Formula; Case; Method; Remark; Result
AlMe3 adsorbed on a free monolayer of MoS2; adsorbed without dissociation, 0.72/nm²; RPBE-D3//r2SCAN+rVV10; not checked against measurements; binding energy relative to ½ Al2Me6(g) (negative = more stable than the free dimer) -0.18 eV
AlCl3 adsorbed on low-cristobalite SiO2(101) with a surface Cl density of 4.9 nm⁻²; adsorbed without dissociation, 0.61/nm²; ωB97M-V//r2SCAN+rVV10; not checked against measurements; adsorption energy relative to ½ Al2Cl6 0.04 eV
AlMe3 adsorbed on bare Si(111), with adatoms and rest atoms (2×2); adsorbed without dissociation, 0.65/nm²; r2SCAN+rVV10; "this method missed its lab check; at best metastable, as a reacted form is lower in r2SCAN+rVV10"; binding energy relative to ½ Al2Me6(g) (negative = more stable than the free dimer) -0.59 eV
AlMe2Cl adsorbed on graphite(0001); adsorbed without dissociation, 0.77/nm²; rev-vdW-DF2//r2SCAN+rVV10; not checked against measurements; ΔE_ads relative to ½ [Al(CH3)2Cl]2(g) 0.12 eV
AlCl3 on 1L h-BN, free-standing; adsorbed without dissociation, 0.74/nm²; HSE06-D3//r2SCAN+rVV10; not checked against measurements; adsorption energy relative to ½ Al2Cl6 -0.16 eV
P adsorbed on Al(111); 2.0 P/nm², most stable site; rev-vdW-DF2; this method missed its lab check on pure metals; energy change on dissociating gaseous PH3 into one P adatom and 3/2 H2(g) (negative if energy is released) -1.01 eV
bare AlN(11-20); reaction InCH3(g) → InCH3* (adsorption of a growth species), slab area 1.07 nm² per cell; HSE06-D3(BJ)//r2SCAN+rVV10; not checked against measurements; adsorption energy (negative if bound) -2.50 eV
AlMe3 adsorbed on GaN(10-10), with one OH on each top Ga and one H on each top N; adsorbed without dissociation, 1.01/nm²; ωB97M-V//r2SCAN+rVV10; not checked against measurements; binding energy relative to ½ Al2Me6(g) (negative = more stable than the free dimer) -1.02 eV
AlMe2Cl adsorbed on bare α-MoO3(010); adsorbed without dissociation, 0.77/nm²; RPBE-D3//r2SCAN+rVV10; "not checked against measurements; the gap nearly closes, so it's sensitive to the cell and method; at best metastable, as a reacted form is lower in r2SCAN+rVV10"; ΔE_ads relative to ½ [Al(CH3)2Cl]2(g) -0.13 eV
atomic S on the Ir(100) surface; 1.7 S atoms/nm², most stable site; rev-vdW-DF2; "this method missed its lab check on pure metals; the real surface reconstructs, unlike this one"; sulfur chemisorption energy (gas reference: H2S minus H2, exothermic negative) -2.88 eV
one He atom on free-standing graphene with a six-atom hole (one ring); -; rev-vdW-DF2 on r2SCAN+rVV10 geometries; r2SCAN+rVV10 missed its lab check on the few such cases measured; E(physisorbed system) − E(clean surface) − E(free adsorbate) -0.018 eV
surface-bound S atom on a slab of Al3Sc(111) with Al and Sc in the top layer; 1.1 S/nm², most stable site; RPBE on rescaled rev-vdW-DF2 geometries; the same calculation in rev-vdW-DF2 missed its lab check on pure metals; sulfur chemisorption energy (gas reference: H2S minus H2, exothermic negative) -1.80 eV